Calculated properties

[r2SCAN+rVV10] (01-11) Sc4Zr9S24 surface in P-3m1: surface energy = 0.8 J/m²
[r2SCAN+rVV10] (110) ordered La2Te1.5S1.5 surface in Pmc2_1: surface energy = 0.8 J/m²
[r2SCAN meta-GGA] (111) BaLaAlO4 surface in P2_12_12_1: surface energy = 1.1 J/m²
[r2SCAN meta-GGA] (100) Rb2CaSiO4 surface in I-4: surface energy = 0.6 J/m²
[r2SCAN meta-GGA] (101) MoBe12 surface in I4/mmm: surface energy = 2.4 J/m²
[r2SCAN meta-GGA] (201) Sc2Mo3O12 surface in P-42_1m: surface energy = 0.4 J/m²
[r2SCAN meta-GGA] HfZr2Si in P42/n, (101) surface: surface energy = 2.0 J/m²
[r2SCAN+rVV10] (211) Nb2O5 surface in Pmmn: surface energy = 1.0 J/m²
[r2SCAN+rVV10] Sr3Cl2F4 in Amm2, (010) surface: surface energy = 0.6 J/m²
[r2SCAN meta-GGA] (201) La2Au2Ti3O10 surface in Cmce: surface energy = 1.1 J/m²
[r2SCAN meta-GGA] Rb2Hf5TaN9 in Cm, (010) surface: surface energy = 1.8 J/m²
[GGA-PBEsol] (110) TaNb4S4 surface in I4/m: surface energy = 1.0 J/m²
[r2SCAN meta-GGA] LiBa24Sb6I29 in Cm, (201) surface (remark: may be polar): surface energy = 0.2 J/m²
[r2SCAN meta-GGA] (100) Zn2PdO3 surface in P4_2/mmc (remark: may be polar): surface energy = 1.4 J/m²
[r2SCAN+rVV10] (100) CuGa4As3Te2 surface in I-4m2: surface energy = 0.7 J/m²
[r2SCAN meta-GGA] (311) BaHf4N6 surface in Cmmm: surface energy = 1.6 J/m²
[r2SCAN meta-GGA] (110) Co2NiSi surface in F-43m: surface energy = 1.8 J/m²
[r2SCAN+rVV10] (0001) Ni12GaTe20Cl3 surface in P-3m1, no spin: surface energy = 0.1 J/m²
[r2SCAN meta-GGA] (10-13) Hf2ZrOs3Ir3Al3 surface in P3m1 (remark: may be polar): surface energy = 2.8 J/m²
[r2SCAN meta-GGA] Sr10Ca2Ga4Al10O32Te in I-4, (130) surface (remark: may be polar): surface energy = 1.1 J/m²
[GGA-PBEsol] (10-10) Ca2Th3Ge3 surface in P6_3/mcm: surface energy = 1.1 J/m²
[r2SCAN meta-GGA] (11-23) Ca3Ta4O12F2 surface in R-3m: surface energy = 1.3 J/m²
[r2SCAN meta-GGA] (103) Ba2RhH6 surface in I4/mmm: surface energy = 0.5 J/m²
[r2SCAN meta-GGA] BaAl2Si2O8 in P-3, (0001) surface: surface energy = 0.7 J/m²
[r2SCAN+D4] (10-11) Ga8Si48Te7 surface in R3m (remark: perhaps lowered by a distortion): surface energy = 1.2 J/m²
[r2SCAN meta-GGA] (31-3) Al3BN4 surface in Cm: surface energy = 1.9 J/m²
[r2SCAN meta-GGA] (010) ZnAl31As31Po surface in Cm: surface energy = 0.8 J/m²
[r2SCAN+rVV10] (105) OsIr2 surface in I4/mmm: surface energy = 3.5 J/m²
[r2SCAN meta-GGA] (100) Mn8CoNiPt6 surface in P4_2/mcm: surface energy = 2.1 J/m²
[r2SCAN+rVV10] (100) ScGaO3 surface in C2/m: surface energy = 0.9 J/m²
[DFT-LDA] (01-18) Ti4C3N surface in R-3m: surface energy = 1.9 J/m²
[r2SCAN meta-GGA] (001) Hf6Hg4Bi2N3 surface in C2/m: surface energy = 0.3 J/m²